DFT results

## ordered NbS<sub>1.5</sub>Se<sub>0.5</sub> (P3m1, No. 156), V<sub>S</sub><sup>0</sup> center (site 4 of 6), 36 atoms/cell
PBE+D3(BJ) results
remark: doubtful
electronic density of states near the Fermi level (within about 0.4 eV): 0.634 states/eV per atom

## YPO<sub>4</sub> (yttrium phosphate), slab model of the (100) surface, t ≈ 10 Å, outermost O atoms replaced with Se
WC results
VBM depth below vacuum: 4.58 eV

## BiSbTe<sub>3</sub> (R3m, No. 160), free-standing 2D crystal, 1 monolayer
HSE06 results
remark: doubtful
E<sub>vac</sub> − E<sub>CBM</sub>: 4.16 eV

## In3Ga3P2As4 (P2), Si substituting for P, 1 in 4
SCAN results
remark: doubtful: it includes the strain energy of another functional's geometry
substitution energy: 1.66 eV

## ordered Cs<sub>2</sub>Na<sub>1.5</sub>Li<sub>0.5</sub>SiO<sub>4</sub> (P1, No. 1)
MACE-MPA-0 (machine-learned potential) results
volume per atom: 18.6 A^3/atom

## HfSnO4 (P-421m), neutral Sn vacancy, 48-atom cell
PBEsol results
net spin magnetic moment per cell: 3.916 Bohr magnetons
maximum local spin moment: 0.404 Bohr magnetons

## Pt<sub>2</sub>Al<sub>3</sub> (P-3m1, No. 164), Ge<sub>Al</sub> center (11-fold site), 1-in-18 replacement
MACE-MPA-0 (machine-learned potential) results
substitution energy: 1.18 eV

## YScCl<sub>6</sub> (R3, No. 146), free-standing 2D crystal, 1 monolayer
PBE results
E<sub>vac</sub> − E<sub>CBM</sub>: 4.23 eV

## PbC<sub>2</sub>O<sub>4</sub> (lead oxalate) (P-1, No. 2), free-standing 2D crystal, 1 monolayer
LDA results
cleavage energy: 0.48 J/m²

## ordered HfSn<sub>0.5</sub>Si<sub>0.5</sub>O<sub>4</sub> (P-1, No. 2)
MACE-MPA-0 (machine-learned potential) results
E<sub>f</sub>: -2.84 eV/atom

## AlIn2F9 (P-3m1)
PET-MAD-S 1.6 (machine-learned potential) results
Debye temperature from elastic wave velocities: 460.1 K

## chalcopyrite silver gallium telluride, (110) face, film 11.1 angstroms in thickness
PBEsol results
avg. NN distance r<sub>NN</sub>: 2.628 Å
slab thickness between the outermost nuclei: 10.08 Å
shortest interatomic contact: 2.522 Å

## YIn<sub>2</sub>GaO<sub>6</sub> (R3, No. 146)
PBE results
calculated largest energy gap near the Fermi level: 2.018 eV
calculated electronic gap between occupied and empty levels: 2.018 eV

## ordered Ga<sub>0.5</sub>Al<sub>0.5</sub>As<sub>0.75</sub>Sb<sub>0.25</sub> (R3m, No. 160), V<sub>Al</sub><sup>0</sup> center (next to 1 As and 3 Sb), 32 atoms/cell
PBE results
average outward breathing displacement of the defect's nearest neighbours: -0.308 Å
maximum atomic displacement in the host lattice: 0.350 Å

## BiSbS<sub>2</sub>I<sub>2</sub> (Pmc2<sub>1</sub>, No. 26), Pb<sub>Bi</sub> center, 1-in-4 replacement
PBE+D3(BJ) results
cell parameter a: 4.063 Å
cell length b: 10.14 Å
c-axis length: 8.541 Å
avg. dopant–NN distance (3 neighbors): 2.871 Å
ΔV<sub>atom</sub>/V<sub>atom</sub>: -0.045 %

## Hf2Ta3 (C2/m), (001) surface, 8.7 Å film
PBE results
electron work function: 3.56 eV

## Fe<sub>3</sub>NiSi<sub>2</sub> (Amm2, No. 38), (010) face, film 7.8 angstroms in thickness
r2SCAN results
electron work function: 4.59 eV

## ordered Sn<sub>0.375</sub>Si<sub>0.625</sub> (R3, No. 146)
SevenNet-0 (machine-learned potential) results
B<sub>0</sub>: 48 GPa

## HfZrN2 (P-6m2), neutral Zr-on-Hf antisite, under -1.2% of biaxial strain in the (0001) plane, 36-atom cell, from the pure elements
SevenNet-l3i5 (machine-learned potential) results
ΔE<sub>f</sub>: 0.31 eV

## C40 vanadium disilicide (P6<sub>2</sub>22, No. 180), (0001) face, film 10.6 angstroms in thickness
PBE results
remark: doubtful: it includes the strain energy of another functional's geometry
surface formation energy: 2.08 J/m²

## ordered GaP<sub>0.5</sub>As<sub>0.5</sub> (C2/m, No. 12), (001) face, film 6.7 angstroms in thickness
PBEsol results
E<sub>vac</sub> − E<sub>CBM</sub>: 4.45 eV

## layered hexagonal aluminum nitride (P6<sub>3</sub>/mmc, No. 194), Si<sub>Al</sub> center, 1-in-16 replacement
PBE results
remark: doubtful: it includes the strain energy of another functional's geometry
substitution energy: 3.34 eV

## Ba<sub>3</sub>CaRu<sub>2</sub>O<sub>9</sub> (P-3m1, No. 164), V<sub>Ba</sub><sup>0</sup> center (site 2 of 2), 30-atom cell, μ<sub>i</sub> = μ<sub>i</sub>(pure element)
PBEsol results
ΔE<sub>f</sub>: 6.77 eV

## Hf<sub>2</sub>W<sub>2</sub>AlC<sub>3</sub> (P-3m1, No. 164), W<sub>Hf</sub><sup>0</sup> center (3-fold site), 48 atoms/cell
r2SCAN results
electronic density of states near the Fermi level (within about 0.4 eV): 0.343 states/eV per atom

## ordered Hf<sub>0.75</sub>Zr<sub>0.25</sub>O<sub>2</sub> (I-42m, No. 121)
HSE06@PBE results
calculated band gap E<sub>g</sub>: 6.36 eV

## GaAl2N3 (Cmc21)
PBEsol results
B<sub>0</sub>: 197 GPa

## ordered Nb<sub>0.75</sub>Ta<sub>0.25</sub>Al<sub>2</sub> (Cm, No. 8)
PET-OMAD-S (machine-learned potential) results
B<sub>0</sub>: 129 GPa

## rock-salt tin arsenide, As<sub>Sn</sub><sup>0</sup> center, 32-atom host supercell, As-rich regime
PET-OMat-S (machine-learned potential) results
ΔE<sub>f</sub>: 0.43 eV

## MoSSe (Pnma, No. 62), free-standing 2D crystal, N = 4 layers
rVV10 results
E<sub>vac</sub> − E<sub>CBM</sub>: 4.35 eV

## 2H-lead iodide, free-standing 2D crystal, 1 monolayer
PBE+D3(BJ) results
cleavage energy: 0.20 J/m²

## Cs4PdNiSb4 (C2/m), (010) surface, 7.6 Å film
PBEsol results
avg. NN distance r<sub>NN</sub>: 2.934 Å
slab thickness between the outermost nuclei: 5.444 Å
shortest interatomic contact: 2.497 Å

## Co<sub>2</sub>B (dicobalt boride) (I4/mcm, No. 140), O<sub>B</sub> center, 1-in-8 replacement
r2SCAN results
electronic density of states near the Fermi level (within about 0.4 eV): 0.732 states/eV per atom
spin polarization ratio near the Fermi energy: -55.77 %
net spin magnetic moment per cell: 21.73 Bohr magnetons
maximum local spin moment: 1.643 Bohr magnetons